Simulation summary

orthorhombic K2HoMoO8P (Ibca) was studied in r2SCAN meta-GGA, where its E_f equals -2.78 eV/atom. tetragonal AlNi6W (P4/mmm) was studied in r2SCAN meta-GGA, where its E_f equals -0.23 eV/atom.